First-principles data

hexagonal InNi2 by DFT (PBEsol) (remark: doubtful) → density of states within about 0.2 eV of the Fermi energy 0.673 states/eV per atom
Al2Ga (space group I4/mmm) by AM05 → computed electronic band gap 0.0 eV